DFT results

r2SCAN predicts that SrNi2Mg3 (P6/mmm) has an elastic tensor component C33 of 95.00 GPa, an elastic tensor component C44 of 37.68 GPa, a Poisson's ratio ν_H in the Hill approximation of 0.261, a longitudinal wave velocity of the polycrystalline aggregate of 4.974 km/s, a speed of sound (shear waves, polycrystal) of 2.829 km/s and a θ_D from the mean sound velocity of 341.7 K.
PBEsol gives Zr3Pd5 (P4/mmm) an elastic tensor component C33 of 282.6 GPa, an elastic tensor component C44 of 51.87 GPa, a Poisson's ratio ν_H in the Hill approximation of 0.350, a longitudinal wave velocity of the polycrystalline aggregate of 4.966 km/s, a speed of sound (shear waves, polycrystal) of 2.385 km/s and a θ_D from the mean sound velocity of 309.7 K.
PBEsol predicts that CsLiSnCl6 (P312) has an elastic tensor component C33 of 20.19 GPa, an elastic tensor component C44 of 6.35 GPa, a Poisson's ratio ν_H in the Hill approximation of 0.314, a longitudinal wave velocity of the polycrystalline aggregate of 2.788 km/s, a speed of sound (shear waves, polycrystal) of 1.452 km/s and a θ_D from the mean sound velocity of 153.4 K.
PBEsol predicts that Ca4Ag2AuBi (R-3m) has an elastic tensor component C33 of 65.68 GPa, an elastic tensor component C44 of 19.98 GPa, a highest Gamma-point phonon wavenumber of the calculated cell of 194.1 cm-1, a Poisson's ratio ν_H in the Hill approximation of 0.308, a longitudinal wave velocity of the polycrystalline aggregate of 3.308 km/s and a speed of sound (shear waves, polycrystal) of 1.743 km/s.
PBEsol gives Ru4Rh5 (I4/mmm) an elastic tensor component C33 of 515.6 GPa, an elastic tensor component C44 of 244.9 GPa, a Poisson's ratio ν_H in the Hill approximation of 0.239, a longitudinal wave velocity of the polycrystalline aggregate of 6.779 km/s, a speed of sound (shear waves, polycrystal) of 3.968 km/s and a θ_D from the mean sound velocity of 551.0 K.
PBEsol predicts that HfNi6Ge6 (P6/mmm) has an elastic tensor component C33 of 383.5 GPa, an elastic tensor component C44 of 65.41 GPa, a Poisson's ratio ν_H in the Hill approximation of 0.316, a longitudinal wave velocity of the polycrystalline aggregate of 5.321 km/s, a speed of sound (shear waves, polycrystal) of 2.759 km/s and a θ_D from the mean sound velocity of 390.4 K.
PBEsol gives NbW3Mo2 (P4/mmm) an elastic tensor component C33 of 501.0 GPa, an elastic tensor component C44 of 113.6 GPa, a Poisson's ratio ν_H in the Hill approximation of 0.299, a longitudinal wave velocity of the polycrystalline aggregate of 5.601 km/s, a speed of sound (shear waves, polycrystal) of 2.999 km/s and a θ_D from the mean sound velocity of 397.3 K.
HSE06 predicts that BaSrAg8Zn2 (P-6m2) has an elastic tensor component C33 of 98.22 GPa, an elastic tensor component C44 of 19.34 GPa, a highest Gamma-point phonon wavenumber of the calculated cell of 185.0 cm-1, an enthalpy of mixing ΔH_mix from the P-6m2 end members SrAg4Zn and BaAg4Zn of -0.326 meV/atom, a Poisson's ratio ν_H in the Hill approximation of 0.326 and a longitudinal wave velocity of the polycrystalline aggregate of 3.356 km/s.
r2SCAN gives CsCuF3 (I4/mcm) an elastic tensor component C33 of 135.6 GPa, an elastic tensor component C44 of 25.68 GPa, a Poisson's ratio ν_H in the Hill approximation of 0.277, a longitudinal wave velocity of the polycrystalline aggregate of 3.454 km/s, a speed of sound (shear waves, polycrystal) of 1.920 km/s and a θ_D from the mean sound velocity of 250.4 K.
PBEsol gives LiBaInCl6 (P312) an elastic tensor component C33 of 33.90 GPa, an elastic tensor component C44 of 14.74 GPa, a Poisson's ratio ν_H in the Hill approximation of 0.335, a longitudinal wave velocity of the polycrystalline aggregate of 3.527 km/s, a speed of sound (shear waves, polycrystal) of 1.756 km/s and a θ_D from the mean sound velocity of 194.8 K.
PBEsol gives W3RuIr2 (P4/mmm) an elastic tensor component C33 of 570.3 GPa, an elastic tensor component C44 of 216.4 GPa, a Poisson's ratio ν_H in the Hill approximation of 0.278, a longitudinal wave velocity of the polycrystalline aggregate of 5.526 km/s, a speed of sound (shear waves, polycrystal) of 3.067 km/s and a θ_D from the mean sound velocity of 415.5 K.
PBEsol gives Nb2PtAl3 (P6_3/mmc) an elastic tensor component C33 of 339.4 GPa, an elastic tensor component C44 of 106.3 GPa, a Poisson's ratio ν_H in the Hill approximation of 0.247, a longitudinal wave velocity of the polycrystalline aggregate of 6.242 km/s, a speed of sound (shear waves, polycrystal) of 3.616 km/s and a θ_D from the mean sound velocity of 480.3 K.
r2SCAN+D3(BJ) predicts that AsSeCl (P3m1) has an elastic tensor component C33 of 34.23 GPa, an elastic tensor component C44 of 10.96 GPa and a Poisson's ratio ν_H in the Hill approximation of 0.252.
HSE06 gives MgTi2Sn (P4/mmm) an elastic tensor component C33 of 150.3 GPa, an elastic tensor component C44 of 90.90 GPa and a Poisson's ratio ν_H in the Hill approximation of 0.235.
PBEsol gives PdNiCuIn2 (P3m1) an elastic tensor component C33 of 220.1 GPa, an elastic tensor component C44 of 18.91 GPa and a Poisson's ratio ν_H in the Hill approximation of 0.402.
PBEsol predicts that Ta3Ni4 (I4/mmm) has an elastic tensor component C33 of 373.1 GPa, an elastic tensor component C44 of 102.2 GPa, a Poisson's ratio ν_H in the Hill approximation of 0.333, a longitudinal wave velocity of the polycrystalline aggregate of 5.064 km/s, a speed of sound (shear waves, polycrystal) of 2.536 km/s and a θ_D from the mean sound velocity of 355.5 K.